Q: What does RPBE give for B incorporated interstitially at a (110) twin boundary (TB) in MnP-type NiSi (1.47 at/nm² of solute) (remark: not checked against measurements)?
A: The E_seg at the most stable site vs. the same site type in bulk NiSi (negative if bound) is -0.51 eV.